DFT results

compound  symmetry  case  functional  third-order force as a percentage of the second-order force for classical thermal displacements  four-phonon scattering as a percentage of all scattering of heat-carrying phonons  coherences' conductivity κ$_{C}$ as a percentage of total lattice thermal conductivity
Ce$_{3}$CuGeS$_{7}$  P6$_{3}$, No. 173  T = 300 K  r2SCAN meta-GGA  18  5  7